Relaxed structures from a DFT study of an O vacancy near the interface of amorphous Al2O3 on monolayer WSe2

They can include metastable forms and reference structures, such as a clean host or a free molecule. Learned potentials proposed many of the starting structures, and made any amorphous part.

A reaction's end (Al64H10O99Se32W16), relaxed in r2SCAN+rVV10:
221
Lattice="13.1978 0 0 0 11.4296 0 0 0 19.3007" pbc="T T T"
Se 3.593 0.984 1.536
Se 6.908 0.993 1.512
Se 1.942 3.84 1.543
Se 5.242 3.842 1.515
Se 8.56 3.859 1.529
Se 0.291 6.708 1.545
Se 3.592 6.69 1.508
Se 6.902 6.706 1.503
Se 1.95 9.563 1.535
Se 5.251 9.567 1.506
Se 8.566 9.571 1.519
Se 11.854 9.574 1.544
Se 0.328 0.955 1.599
Se 10.222 0.995 1.551
Se 11.857 3.869 1.594
Se 10.207 6.736 1.554
W 1.976 0.022 3.232
W 5.258 0.04 3.186
W 8.551 0.044 3.191
W 11.859 0.031 3.232
W 0.316 2.89 3.234
W 3.602 2.893 3.203
W 6.897 2.898 3.176
W 10.197 2.902 3.216
W 1.953 5.749 3.198
W 5.252 5.752 3.177
W 8.546 5.772 3.188
W 11.846 5.773 3.229
W 0.302 8.609 3.207
W 3.612 8.593 3.174
W 6.9 8.613 3.17
W 10.204 8.628 3.212
Se 8.519 3.87 4.842
Se 3.61 6.695 4.848
Se 6.891 6.718 4.845
Se 5.254 9.556 4.842
Se 8.532 9.569 4.847
Se 0.321 0.982 4.892
Se 3.628 0.992 4.879
Se 6.902 1.002 4.854
Se 10.192 0.988 4.873
Se 1.966 3.854 4.886
Se 5.259 3.852 4.855
Se 11.853 3.857 4.886
Se 0.31 6.704 4.877
Se 10.183 6.725 4.878
Se 1.979 9.524 4.861
Se 11.856 9.561 4.889
H 9.767 2.981 6.769
H 10.433 3.078 7.103
H 1.538 7.986 7.065
H 1.702 0.041 7.327
H 9.612 6.258 7.47
O 12.261 0.695 7.8
H 7.365 8.124 7.832
O 6.991 9.033 7.801
O 1.502 10.668 7.84
O 1.517 2.079 7.934
O 9.672 10.425 7.886
O 9.554 5.454 7.992
O 1.425 7.744 7.997
O 4.283 7.381 8.119
O 6.965 6.043 8.196
O 6.745 0.228 8.251
Al 10.515 0.61 8.322
O 7.28 3.243 8.336
O 12.06 6.178 8.326
O 12.194 9.069 8.3
O 4.445 1.84 8.405
O 11.959 3.45 8.442
Al 7.958 10.479 8.444
Al 13.079 2.193 8.5
O 4.526 4.603 8.533
Al 5.308 8.817 8.517
O 4.279 10.231 8.592
Al 13.02 10.667 8.633
Al 5.566 3.189 8.725
Al 12.955 7.514 8.717
Al 8.067 4.862 8.84
Al 11.06 4.859 8.883
Al 5.439 6.196 8.919
Al 5.185 0.308 8.98
Al 2.787 7.298 9.044
Al 2.761 1.939 9.08
Al 8.61 2.209 9.093
Al 10.648 9.494 9.059
Al 2.483 10.257 9.37
O 9.482 3.703 9.565
O 2.361 5.793 9.807
O 11.418 11.007 9.757
O 5.937 7.946 9.879
O 9.898 8.225 9.922
O 0.777 10.065 10.035
O 2.822 0.426 10.051
Al 3.66 4.561 10.149
O 2.958 8.633 10.222
O 8.355 10.361 10.177
O 0.052 1.693 10.264
O 2.58 3.131 10.413
O 5.469 3.251 10.535
O 0.217 7.423 10.47
O 7.888 1.649 10.602
O 5.241 0.53 10.725
O 7.704 4.954 10.685
O 10.768 5.498 10.692
O 4.973 5.786 10.659
Al 1.089 5.949 11.108
Al 12.05 0.689 11.211
Al 8.655 8.893 11.2
O 0.17 4.416 11.278
Al 9.348 4.402 11.264
Al 10.834 7.232 11.32
Al 0.084 9.193 11.421
Al 8.659 0.214 11.47
Al 6.296 1.754 11.505
Al 1.011 2.746 11.515
Al 6.118 4.658 11.592
Al 5.856 7.622 11.56
Al 3.654 0.529 11.682
O 10.332 0.877 11.726
O 11.575 8.818 11.781
O 9.208 7.387 12.013
Al 3.09 8.592 12.018
O 7.016 8.856 12.085
O 10.551 3.431 12.181
Al 11.839 4.681 12.199
O 12.744 10.799 12.296
O 2.148 6.172 12.448
O 3.729 10.28 12.424
O 9.192 10.039 12.531
O 7.176 0.398 12.568
O 1.982 0.936 12.571
O 6.548 6.291 12.649
O 1.415 8.828 12.579
O 12.664 1.809 12.688
O 6.722 3.216 12.663
O 11.815 6.437 12.685
O 4.481 7.721 12.667
O 4.411 1.814 12.809
O 4.628 4.694 13.043
O 1.906 3.407 13.061
Al 10.948 9.966 13.13
O 8.858 5.051 13.152
Al 8.21 6.682 13.191
Al 10.69 1.885 13.271
Al 0.434 0.467 13.518
Al 2.747 5.067 13.694
Al 7.471 9.587 13.671
O 8.845 2.156 13.825
O 12.328 4.245 13.847
Al 5.122 6.385 13.829
Al 2.854 1.898 13.906
Al 5.308 3.133 13.921
Al 8.052 3.715 13.909
O 10.931 0.039 14.11
Al 7.619 0.952 14.159
Al 4.07 10.32 14.156
Al 11.936 7.037 14.32
Al 1.298 8.944 14.322
Al 0.596 3.508 14.378
O 8.014 7.967 14.393
O 11.092 8.65 14.426
O 5.704 9.9 14.652
O 3.677 6.14 14.84
O 0.613 10.517 14.753
O 8.048 10.828 14.825
O 3.453 0.399 14.891
O 1.07 1.827 14.879
O 6.663 4.265 14.875
O 2.999 9.054 14.875
O 6.252 1.753 14.952
O 11.1 2.289 15.021
O 3.78 3.135 14.963
O 1.527 4.876 15.021
O 0.34 7.614 14.98
Al 11.332 4.033 15.347
O 11.228 5.918 15.503
O 5.965 6.889 15.479
Al 10.775 0.623 15.79
O 9.535 4.154 15.95
Al 7.688 7.588 16.137
O 12.928 3.595 16.242
Al 10.692 8.908 16.171
Al 4.503 6.384 16.357
Al 5.892 10.106 16.437
O 9.089 1.169 16.459
O 12.384 0.514 16.599
Al 6.734 4.668 16.578
O 9.534 7.67 16.575
O 10.057 10.442 16.589
Al 0.327 10.557 16.584
Al 8.367 10.882 16.581
Al 3.343 0.48 16.665
Al 6.206 1.726 16.728
Al 0.435 1.853 16.694
Al 3.741 3.431 16.718
Al 1.019 4.79 16.699
Al 9.786 5.899 16.702
Al 3.155 8.924 16.692
Al 0.321 7.782 16.805
O 7.892 5.935 16.921
O 12.283 9.041 16.932
O 7.303 9.173 16.855
Al 9.086 2.798 17.041
O 4.954 4.75 17.006
O 1.474 9.148 17.045
O 4.196 10.346 16.996
O 6.721 0.113 17.112
O 1.643 0.479 17.116
O 4.457 1.831 17.184
O 7.27 3.073 17.274
O 2.131 3.562 17.327
O 3.862 7.558 17.381
O 0.53 6.236 17.485
O 10.351 2.861 18.246
O 10.646 5.451 18.174
H 11.557 5.768 18.229
O 12.917 2.248 18.404
H 11.912 2.419 18.354
H 10.537 3.825 18.407
H 0.116 2.971 18.909

A reaction's end (Al64H10O99Se32W16), relaxed in r2SCAN+rVV10:
221
Lattice="13.1978 0 0 0 11.4296 0 0 0 19.3007" pbc="T T T"
Se 4.074 6.71 1.533
Se 7.387 6.724 1.549
Se 2.417 9.589 1.548
Se 5.728 9.591 1.53
Se 0.794 1.003 1.605
Se 4.068 1.018 1.557
Se 7.386 1.028 1.558
Se 10.679 1.023 1.599
Se 2.417 3.866 1.567
Se 5.726 3.866 1.562
Se 9.017 3.89 1.596
Se 12.313 3.907 1.628
Se 0.764 6.731 1.571
Se 10.675 6.759 1.6
Se 9.035 9.599 1.562
Se 12.32 9.601 1.572
W 2.441 0.055 3.24
W 5.725 0.067 3.21
W 9.016 0.066 3.243
W 4.071 2.921 3.233
W 7.371 2.924 3.243
W 2.431 5.773 3.222
W 5.727 5.779 3.217
W 9.022 5.793 3.249
W 0.775 8.637 3.228
W 4.079 8.619 3.189
W 7.371 8.635 3.206
W 12.335 0.063 3.255
W 0.786 2.923 3.26
W 10.662 2.932 3.262
W 12.32 5.802 3.266
W 10.676 8.654 3.252
Se 0.793 1.012 4.912
Se 4.089 1.014 4.898
Se 7.357 1.013 4.899
Se 10.669 1.016 4.91
Se 2.435 3.881 4.915
Se 5.717 3.882 4.9
Se 9.006 3.885 4.92
Se 12.325 3.884 4.929
Se 0.79 6.73 4.896
Se 4.082 6.727 4.873
Se 7.36 6.747 4.893
Se 10.666 6.754 4.927
Se 2.453 9.558 4.876
Se 5.708 9.583 4.855
Se 8.998 9.583 4.893
Se 12.335 9.593 4.914
H 1.628 11.175 7.123
H 1.27 8.216 7.217
H 9.083 1.894 7.368
H 9.5 6.203 7.384
O 12.22 0.591 7.795
H 7.303 8.304 7.832
O 6.897 9.197 7.828
O 1.418 10.545 7.825
O 1.374 2.234 7.95
O 9.4 5.406 7.909
O 9.606 10.731 7.902
Al 10.482 1.124 7.963
O 1.202 7.654 8.001
O 4.139 7.458 8.098
O 6.804 6.093 8.163
O 6.79 0.488 8.329
O 11.445 2.988 8.256
O 7.047 3.333 8.321
O 12.024 5.856 8.321
O 12.017 8.979 8.259
O 4.307 1.896 8.392
Al 7.909 10.614 8.445
Al 12.951 2.114 8.499
O 4.326 4.692 8.549
Al 5.199 8.868 8.52
O 4.253 10.332 8.571
Al 5.357 3.287 8.735
Al 12.7 7.364 8.688
Al 12.912 10.554 8.655
Al 10.828 4.649 8.809
Al 7.892 4.907 8.813
Al 5.289 6.262 8.911
Al 5.144 0.413 8.961
Al 8.301 2.217 9.02
Al 2.627 7.326 9.007
Al 10.532 9.671 9.041
Al 2.619 1.996 9.082
H 9.726 1.251 9.418
Al 2.414 10.284 9.365
O 9.27 3.691 9.507
O 2.187 5.853 9.822
O 5.836 7.965 9.844
O 9.817 8.336 9.889
O 11.527 10.864 9.888
O 2.676 0.469 10.029
O 0.742 9.984 10.015
Al 3.491 4.633 10.194
O 2.906 8.659 10.176
O 8.245 10.412 10.174
O 13.107 1.736 10.265
O 2.444 3.171 10.432
O 5.287 3.315 10.541
O 13.091 7.358 10.466
O 7.722 1.715 10.613
O 10.606 5.463 10.643
O 5.107 0.58 10.706
O 7.549 4.985 10.661
O 4.836 5.856 10.663
Al 0.887 5.952 11.107
Al 11.934 0.65 11.199
Al 9.186 4.396 11.234
Al 8.538 8.911 11.164
O 13.195 4.397 11.263
Al 10.744 7.236 11.283
Al 13.114 9.242 11.41
Al 8.527 0.27 11.456
Al 6.138 1.791 11.531
Al 0.869 2.753 11.527
Al 5.712 7.616 11.527
Al 5.973 4.692 11.594
Al 3.516 0.568 11.662
O 10.216 0.835 11.753
O 9.076 7.376 11.931
O 11.447 8.81 11.889
Al 2.966 8.641 11.976
O 6.882 8.847 12.049
O 10.388 3.405 12.147
Al 11.667 4.656 12.191
O 12.703 10.82 12.285
O 1.964 6.123 12.44
O 3.592 10.314 12.396
O 1.285 8.792 12.531
O 9.023 10.018 12.548
O 7.041 0.419 12.557
O 1.864 0.966 12.557
O 6.405 6.302 12.642
O 4.331 7.741 12.638
O 12.533 1.81 12.697
O 6.585 3.247 12.658
O 11.628 6.398 12.688
O 4.296 1.837 12.796
O 4.484 4.713 13.035
O 1.76 3.409 13.072
O 8.718 5.054 13.127
Al 8.084 6.694 13.138
Al 10.751 9.916 13.179
Al 10.566 1.868 13.262
Al 0.32 0.463 13.513
Al 7.362 9.581 13.631
Al 2.584 5.064 13.701
O 8.708 2.156 13.816
O 12.167 4.219 13.848
Al 4.964 6.411 13.811
Al 2.728 1.911 13.899
Al 5.179 3.158 13.924
Al 7.927 3.722 13.906
Al 3.929 10.323 14.134
O 10.799 11.428 14.12
Al 7.485 0.949 14.158
Al 11.766 7.014 14.317
Al 1.154 8.917 14.277
Al 0.443 3.49 14.377
O 7.891 7.954 14.365
O 10.905 8.61 14.467
O 5.559 9.896 14.624
O 0.49 10.495 14.739
O 3.521 6.148 14.828
O 2.854 9.05 14.844
O 7.902 10.817 14.814
O 3.319 0.405 14.871
O 0.935 1.815 14.881
O 6.113 1.751 14.944
O 6.527 4.256 14.876
O 10.956 2.261 15.021
O 3.645 3.145 14.959
O 1.369 4.858 15.035
O 0.183 7.601 14.955
Al 11.184 4.007 15.355
O 11.079 5.892 15.518
O 5.812 6.901 15.453
Al 10.629 0.593 15.788
O 9.379 4.129 15.941
Al 7.539 7.573 16.108
Al 10.537 8.881 16.206
O 12.776 3.561 16.264
Al 4.362 6.378 16.342
O 8.935 1.145 16.437
Al 5.745 10.091 16.405
Al 3.201 0.467 16.645
O 12.242 0.474 16.583
Al 6.591 4.641 16.579
O 9.375 7.645 16.596
O 9.903 10.421 16.608
Al 0.19 10.523 16.564
Al 8.213 10.858 16.57
Al 6.06 1.709 16.717
Al 0.284 1.813 16.686
Al 3.595 3.425 16.716
Al 0.864 4.766 16.713
Al 9.625 5.875 16.706
Al 3.01 8.909 16.662
Al 0.175 7.758 16.784
O 7.155 9.157 16.831
O 7.731 5.92 16.906
O 12.14 9.017 16.935
Al 8.942 2.768 17.03
O 4.812 4.744 16.998
O 1.333 9.119 17.031
O 4.051 10.332 16.968
O 6.569 0.094 17.102
O 1.505 0.452 17.102
O 4.31 1.821 17.172
O 7.127 3.05 17.278
O 1.993 3.559 17.344
O 3.717 7.549 17.366
O 0.366 6.218 17.484
O 10.219 2.806 18.226
O 10.462 5.412 18.19
H 11.37 5.737 18.241
O 12.775 2.137 18.422
H 11.773 2.316 18.357
H 10.406 3.767 18.401
H 13.148 2.876 18.923

A reaction's end (Al64H10O99Se32W16), relaxed in r2SCAN+rVV10:
221
Lattice="13.1978 0 0 0 11.4296 0 0 0 19.3007" pbc="T T T"
Se 3.533 0.97 1.535
Se 6.849 0.979 1.511
Se 10.163 0.982 1.55
Se 1.883 3.826 1.542
Se 5.182 3.828 1.513
Se 8.503 3.845 1.526
Se 0.231 6.695 1.543
Se 3.532 6.677 1.507
Se 6.842 6.693 1.501
Se 1.891 9.549 1.535
Se 5.192 9.554 1.506
Se 8.507 9.559 1.518
Se 11.795 9.561 1.542
Se 0.267 0.94 1.599
Se 11.799 3.854 1.593
Se 10.147 6.722 1.552
W 1.917 0.008 3.231
W 5.199 0.027 3.185
W 8.493 0.032 3.19
W 11.799 0.017 3.232
W 0.257 2.876 3.233
W 3.543 2.879 3.201
W 6.839 2.885 3.174
W 10.139 2.889 3.214
W 1.893 5.736 3.196
W 5.192 5.739 3.175
W 8.487 5.759 3.186
W 11.787 5.76 3.227
W 0.242 8.594 3.206
W 3.553 8.579 3.173
W 6.842 8.599 3.169
W 10.145 8.614 3.21
Se 8.46 3.856 4.84
Se 3.55 6.681 4.847
Se 6.832 6.705 4.844
Se 5.196 9.543 4.841
Se 8.474 9.556 4.845
Se 0.263 0.968 4.89
Se 3.568 0.978 4.878
Se 6.842 0.99 4.852
Se 10.133 0.976 4.873
Se 1.907 3.84 4.884
Se 5.2 3.838 4.853
Se 11.795 3.844 4.885
Se 0.25 6.69 4.877
Se 10.124 6.711 4.875
Se 1.918 9.509 4.859
Se 11.796 9.546 4.888
H 9.715 3.005 6.769
H 10.383 3.063 7.108
H 1.531 8.019 7.073
H 1.699 0.03 7.325
H 9.604 6.252 7.471
O 12.254 0.684 7.801
H 7.359 8.118 7.83
O 6.984 9.028 7.799
O 1.497 10.658 7.839
O 1.509 2.069 7.932
O 9.665 10.416 7.885
O 9.548 5.449 7.993
O 1.419 7.735 7.992
O 4.278 7.375 8.116
O 6.739 0.222 8.249
O 6.96 6.037 8.195
Al 10.509 0.6 8.326
O 7.274 3.236 8.338
O 12.057 6.166 8.326
O 12.19 9.059 8.298
O 4.439 1.834 8.403
O 11.946 3.437 8.434
Al 7.952 10.472 8.443
Al 13.071 2.184 8.498
O 4.522 4.598 8.532
Al 5.301 8.811 8.515
O 4.273 10.226 8.591
Al 13.015 10.658 8.633
Al 5.56 3.183 8.725
Al 12.95 7.504 8.715
Al 8.062 4.855 8.841
Al 11.053 4.849 8.882
Al 5.434 6.191 8.918
Al 5.179 0.302 8.979
Al 2.782 7.291 9.04
Al 2.754 1.932 9.079
Al 8.604 2.201 9.094
Al 10.643 9.484 9.057
Al 2.478 10.25 9.37
O 9.476 3.696 9.566
O 2.356 5.787 9.805
O 11.411 10.997 9.758
O 5.931 7.941 9.877
O 9.893 8.217 9.921
O 2.816 0.42 10.05
O 0.772 10.057 10.035
Al 3.656 4.554 10.15
O 2.953 8.625 10.22
O 8.348 10.353 10.176
O 0.045 1.686 10.262
O 2.573 3.125 10.41
O 5.46 3.247 10.535
O 0.21 7.415 10.469
O 7.881 1.642 10.602
O 5.235 0.524 10.724
O 7.698 4.947 10.685
O 10.764 5.491 10.691
O 4.97 5.783 10.659
Al 1.084 5.942 11.106
Al 12.044 0.681 11.21
Al 8.649 8.885 11.199
O 0.164 4.409 11.276
Al 9.342 4.396 11.265
Al 10.829 7.225 11.319
Al 0.078 9.186 11.42
Al 8.653 0.207 11.469
Al 6.289 1.746 11.506
Al 1.004 2.74 11.513
Al 6.113 4.651 11.593
Al 5.85 7.612 11.557
Al 3.649 0.521 11.681
O 10.327 0.87 11.726
O 11.57 8.811 11.781
O 9.203 7.379 12.013
Al 3.085 8.584 12.017
O 7.01 8.846 12.084
O 10.546 3.424 12.181
Al 11.833 4.674 12.197
O 12.74 10.792 12.295
O 2.143 6.164 12.446
O 3.724 10.273 12.422
O 9.186 10.031 12.53
O 7.17 0.39 12.568
O 1.978 0.927 12.571
O 6.543 6.282 12.649
O 1.411 8.82 12.578
O 12.659 1.802 12.687
O 6.717 3.209 12.662
O 11.81 6.43 12.684
O 4.476 7.713 12.666
O 4.407 1.807 12.807
O 4.623 4.686 13.042
O 1.901 3.4 13.059
Al 10.941 9.958 13.13
O 8.853 5.043 13.151
Al 8.204 6.676 13.19
Al 10.684 1.878 13.27
Al 0.429 0.46 13.516
Al 2.742 5.06 13.692
Al 7.465 9.579 13.67
O 8.84 2.149 13.824
O 12.323 4.238 13.845
Al 5.117 6.378 13.829
Al 2.849 1.891 13.904
Al 5.303 3.126 13.921
Al 8.047 3.708 13.909
O 10.926 0.032 14.11
Al 7.615 0.944 14.159
Al 4.065 10.313 14.154
Al 11.931 7.031 14.319
Al 1.294 8.937 14.32
Al 0.591 3.5 14.375
O 8.009 7.959 14.392
O 11.087 8.643 14.426
O 5.699 9.893 14.65
O 3.672 6.133 14.839
O 0.609 10.51 14.753
O 8.043 10.82 14.824
O 3.449 0.392 14.89
O 1.066 1.82 14.877
O 6.657 4.258 14.874
O 2.994 9.046 14.874
O 6.247 1.746 14.951
O 11.095 2.282 15.019
O 3.776 3.127 14.962
O 1.522 4.869 15.019
O 0.335 7.608 14.979
Al 11.328 4.026 15.345
O 11.223 5.911 15.502
O 5.96 6.881 15.479
Al 10.771 0.617 15.789
O 9.53 4.147 15.949
Al 7.683 7.581 16.136
O 12.923 3.588 16.239
Al 10.687 8.902 16.171
Al 4.498 6.377 16.357
Al 5.887 10.099 16.435
O 9.083 1.162 16.456
O 12.38 0.509 16.6
Al 6.729 4.662 16.577
O 9.529 7.663 16.574
O 10.052 10.436 16.59
Al 0.323 10.551 16.583
Al 8.363 10.875 16.58
Al 3.339 0.473 16.664
Al 6.202 1.719 16.727
Al 0.433 1.848 16.692
Al 3.736 3.423 16.716
Al 1.014 4.784 16.696
Al 9.781 5.892 16.701
Al 3.15 8.917 16.691
Al 0.317 7.776 16.803
O 7.887 5.928 16.92
O 12.279 9.034 16.931
O 7.298 9.165 16.855
Al 9.081 2.791 17.04
O 4.949 4.742 17.005
O 1.47 9.142 17.043
O 4.192 10.339 16.994
O 6.717 0.106 17.111
O 1.639 0.472 17.115
O 4.453 1.824 17.183
O 7.265 3.066 17.273
O 2.125 3.553 17.324
O 3.857 7.551 17.38
O 0.529 6.229 17.484
O 10.345 2.853 18.245
O 10.64 5.446 18.174
H 11.55 5.765 18.23
O 12.919 2.248 18.403
H 11.914 2.419 18.356
H 10.531 3.817 18.406
H 0.122 2.969 18.907

A reaction's end (Al64H10O99Se32W16), relaxed in r2SCAN+rVV10:
221
Lattice="13.1978 0 0 0 11.4296 0 0 0 19.3007" pbc="T T T"
Se 4.045 6.707 1.532
Se 7.357 6.722 1.548
Se 2.388 9.588 1.547
Se 5.698 9.589 1.53
Se 0.765 1.001 1.605
Se 4.038 1.016 1.557
Se 7.357 1.025 1.559
Se 10.65 1.021 1.599
Se 2.387 3.864 1.567
Se 5.696 3.863 1.562
Se 8.988 3.887 1.595
Se 12.284 3.904 1.629
Se 0.734 6.73 1.572
Se 10.645 6.757 1.6
Se 9.006 9.597 1.562
Se 12.29 9.599 1.571
W 2.412 0.053 3.241
W 5.695 0.065 3.21
W 8.987 0.064 3.243
W 4.041 2.919 3.233
W 7.342 2.921 3.243
W 2.402 5.771 3.222
W 5.697 5.777 3.217
W 8.992 5.79 3.249
W 0.746 8.637 3.227
W 4.049 8.617 3.189
W 7.342 8.633 3.206
W 12.306 0.06 3.255
W 0.756 2.922 3.261
W 10.633 2.93 3.263
W 12.289 5.8 3.267
W 10.646 8.652 3.252
Se 0.763 1.009 4.912
Se 4.06 1.012 4.898
Se 7.327 1.011 4.899
Se 10.641 1.013 4.91
Se 2.406 3.879 4.916
Se 5.688 3.88 4.9
Se 8.976 3.883 4.92
Se 12.296 3.882 4.93
Se 0.761 6.73 4.894
Se 4.052 6.726 4.873
Se 7.331 6.745 4.892
Se 10.636 6.752 4.927
Se 2.424 9.556 4.876
Se 5.679 9.581 4.855
Se 8.969 9.581 4.893
Se 12.306 9.591 4.914
H 1.615 11.196 7.132
H 1.274 8.076 7.152
H 9.071 1.888 7.365
H 9.489 6.196 7.384
O 12.207 0.584 7.793
H 7.293 8.309 7.825
O 6.885 9.201 7.824
O 1.408 10.555 7.824
O 1.363 2.228 7.949
O 9.389 5.396 7.907
O 9.596 10.723 7.9
Al 10.471 1.126 7.962
O 1.195 7.638 8.01
O 4.129 7.454 8.098
O 6.796 6.085 8.16
O 6.79 0.496 8.334
O 11.431 2.976 8.255
O 7.031 3.328 8.321
O 12.012 5.847 8.319
O 12.006 8.969 8.256
O 4.297 1.892 8.391
Al 7.901 10.612 8.446
Al 12.941 2.104 8.498
O 4.315 4.691 8.549
Al 5.188 8.865 8.519
O 4.248 10.332 8.568
Al 12.904 10.544 8.648
Al 5.343 3.285 8.733
Al 12.69 7.354 8.688
Al 10.815 4.641 8.808
Al 7.881 4.898 8.811
Al 5.282 6.259 8.909
Al 5.138 0.412 8.96
Al 8.279 2.203 9.017
Al 2.621 7.317 9.014
Al 10.523 9.665 9.038
Al 2.608 1.989 9.082
H 9.707 1.238 9.415
Al 2.403 10.279 9.359
O 9.256 3.679 9.503
O 2.189 5.845 9.837
O 5.833 7.962 9.84
O 9.806 8.332 9.888
O 11.52 10.855 9.886
O 2.664 0.462 10.028
O 0.733 9.971 10.009
Al 3.493 4.62 10.202
O 2.901 8.656 10.175
O 8.229 10.407 10.175
O 13.096 1.731 10.264
O 2.433 3.163 10.433
O 5.265 3.319 10.542
O 13.085 7.349 10.464
O 7.708 1.714 10.619
O 10.594 5.455 10.64
O 5.096 0.578 10.704
O 7.54 4.978 10.66
O 4.834 5.858 10.664
Al 0.879 5.945 11.111
Al 11.924 0.642 11.197
Al 9.175 4.385 11.231
Al 8.524 8.905 11.162
O 13.185 4.391 11.263
Al 10.73 7.23 11.281
Al 13.105 9.237 11.407
Al 8.514 0.266 11.457
Al 6.123 1.784 11.537
Al 0.859 2.747 11.526
Al 5.7 7.605 11.523
Al 5.966 4.689 11.595
Al 3.504 0.563 11.66
O 10.206 0.826 11.751
O 9.063 7.37 11.929
O 11.437 8.803 11.889
Al 2.958 8.64 11.975
O 6.869 8.839 12.049
O 10.378 3.397 12.145
Al 11.656 4.649 12.19
O 12.698 10.814 12.28
O 3.584 10.311 12.396
O 1.946 6.12 12.451
O 1.276 8.788 12.528
O 9.01 10.011 12.548
O 7.028 0.411 12.559
O 1.855 0.96 12.557
O 6.395 6.295 12.644
O 4.32 7.735 12.637
O 12.522 1.803 12.696
O 6.572 3.243 12.657
O 11.615 6.39 12.685
O 4.288 1.831 12.795
O 4.471 4.709 13.034
O 1.75 3.403 13.072
O 8.709 5.047 13.127
Al 8.074 6.687 13.137
Al 10.736 9.907 13.178
Al 10.557 1.86 13.259
Al 0.31 0.456 13.51
Al 7.349 9.573 13.63
Al 2.573 5.059 13.704
O 8.697 2.148 13.814
O 12.156 4.213 13.847
Al 4.952 6.408 13.811
Al 2.718 1.906 13.898
Al 5.169 3.155 13.924
Al 7.917 3.715 13.906
Al 3.919 10.318 14.134
O 10.789 11.419 14.118
Al 7.474 0.942 14.159
Al 11.755 7.006 14.315
Al 1.143 8.91 14.274
Al 0.432 3.483 14.376
O 7.881 7.948 14.365
O 10.892 8.601 14.466
O 5.548 9.889 14.624
O 0.479 10.487 14.737
O 3.51 6.143 14.83
O 2.844 9.044 14.842
O 7.891 10.809 14.813
O 3.309 0.4 14.87
O 6.103 1.745 14.944
O 0.924 1.808 14.88
O 6.516 4.25 14.875
O 10.945 2.253 15.019
O 3.634 3.14 14.959
O 1.359 4.85 15.037
O 0.172 7.594 14.953
Al 11.173 3.999 15.354
O 11.067 5.884 15.517
O 5.801 6.896 15.454
Al 10.618 0.585 15.785
O 9.368 4.121 15.94
Al 7.528 7.566 16.107
Al 10.526 8.873 16.205
O 12.764 3.553 16.264
Al 4.353 6.372 16.343
O 8.924 1.137 16.436
Al 5.734 10.084 16.405
Al 3.19 0.461 16.644
O 12.23 0.466 16.581
Al 6.58 4.634 16.579
O 9.364 7.638 16.597
O 9.892 10.414 16.606
Al 0.179 10.516 16.561
Al 8.203 10.85 16.569
Al 6.049 1.702 16.717
Al 0.272 1.806 16.685
Al 3.584 3.419 16.717
Al 0.852 4.759 16.713
Al 9.614 5.867 16.705
Al 2.999 8.903 16.66
Al 0.165 7.751 16.781
O 7.145 9.15 16.831
O 7.721 5.912 16.906
O 12.13 9.009 16.933
Al 8.93 2.76 17.028
O 4.802 4.737 16.998
O 1.322 9.112 17.029
O 4.04 10.326 16.968
O 6.558 0.087 17.102
O 1.493 0.445 17.101
O 4.299 1.815 17.172
O 7.116 3.042 17.278
O 1.982 3.552 17.346
O 3.708 7.544 17.367
O 0.355 6.211 17.483
O 10.206 2.801 18.226
O 10.452 5.405 18.189
H 11.36 5.73 18.239
O 12.759 2.131 18.42
H 11.757 2.31 18.353
H 10.393 3.763 18.399
H 13.13 2.872 18.919
